Within r2SCAN+rVV10 on rescaled r2SCAN geometries, hydrogen trapped by the rhodium vacancy in cubic rhodium aluminide in Pm-3m (H with 1 Rh and 4 Al neighbors, including Rh vacancy formation, chemical potentials from gaseous H2 for H and the pure element for Rh) (remark: not checked against measurements) is found to have an E_sol (no ZPE) of 2.53 eV and a ΔE_sol (with r2SCAN ZPE correction) of 2.59 eV.
an extra Cu atom in amorphous SiBCN with 8% H (charge +1, Fermi level at mid-gap, mean over cells' lowest sites) was studied in r2SCAN (remark: not checked against measurements; the glass is a bond-switching model; the guest binds to a flaw of the glass in some cells; the glass settled further in some cells), where its heat of solution relative to bulk Cu equals 0.75 eV and its solution energy relative to a free Cu atom equals -3.15 eV.
A Co-for-N substitution (Co_N) in orthorhombic molybdenum mononitride in Pnma (chemical potentials bounded by the elemental phases or spontaneous vacancy formation, competing compounds not considered) was studied in optB86b-vdW on r2SCAN geometries (remark: not checked against measurements; the perfect host can distort, which makes this less sure), where its solution energy of Co under Mo-rich conditions, relative to bulk Co equals 3.07 eV and its solution energy of Co under N-rich conditions, relative to bulk Co equals 4.15 eV.
Within HSE06 on r2SCAN geometries, an extra Mg atom in hydrogenated amorphous silicon, with 10% H (charge +1, Fermi level at mid-gap, mean over cells' lowest sites) (remark: not checked against measurements; a learned potential made the glass; charge or spin leaves the guest in some cells; the glass settled further in some cells) is found to have a solution energy relative to a free Mg atom of -1.24 eV.
Hydrogen trapped by the ruthenium vacancy in tetragonal ruthenium oxide in P42/mnm (H coordinated by 1 O, vacancy formation energy included, H referenced to H2 gas and removed Ru to elemental Ru) was studied in r2SCAN (remark: not checked against measurements; run without spin, though r2SCAN would give the crystal moments; it has a very soft mode at the vacancy, so its vibrations are rough), where its E_sol (with ZPE) equals 2.37 eV.
A N interstitial (N_i) in hexagonal dipalladium silicide in P-62m (minimum-energy position, CN = 2 (N–Si), via dissociation of NH3 into dissolved N and free H2) was studied in PBEsol on rescaled r2SCAN geometries (remark: not checked against measurements), where its E_sol (no ZPE) equals 3.19 eV and its ΔE_sol (with r2SCAN ZPE correction) equals 2.75 eV.
an added Bi atom in a-Si3N4 (q = +2, midgap Fermi level, mean over the most stable site in each supercell) was studied in PBEsol on r2SCAN geometries (remark: not checked against measurements; a learned potential made the glass; the guest binds to a flaw of the glass in some cells), where its heat of solution relative to bulk Bi equals 3.76 eV and its solution energy relative to a free Bi atom equals 0.86 eV.
A Si interstitial (Si_i) in hexagonal vanadium aluminium carbide in P63/mmc was studied in optB86b-vdW on r2SCAN geometries (remark: not checked against measurements), where its heat of solution of Si from bulk silicon equals 2.83 eV.
Oxygen trapped by the silicon vacancy in orthorhombic iridium monosilicide in Pnma (O with 2 Si and 1 Ir neighbors, including Si vacancy formation, chemical potentials from gaseous O2 for O and the pure element for Si) was studied in r2SCAN+rVV10 on rescaled r2SCAN geometries (remark: not checked against measurements), where its E_sol (no ZPE) equals 2.42 eV and its ΔE_sol (with r2SCAN ZPE correction) equals 2.44 eV.
One HCl molecule in hydrogenated amorphous silicon carbide (SiC:H) with 42% H (modelled as Si40C44H60) (at one cell's lowest site, centred 2.29 Å from the nearest atom of the undisturbed glass, closest contact H to C 1.70 Å) was studied in PBE0-D3(BJ) on r2SCAN+rVV10 geometries (remark: not checked against measurements; the glass is a bond-switching model; for the intact gas, which may also react with the glass), where its solution energy (relative to the free gas, negative if bound) equals -0.17 eV.
A W-for-Si substitution (W_Si) in hexagonal titanium carbosilicide in P63/mmc was studied in r2SCAN (remark: not checked against measurements), where its W impurity formation energy, referenced to bulk W and bulk Si equals 2.05 eV.
Cu on N's site in Ta4N3 in I4/mmm (an ordered alloy, the lowest of the inequivalent sites) was studied in r2SCAN (remark: not checked against measurements), where its E_sol(Cu) vs. bulk Cu and N2 equals 5.63 eV.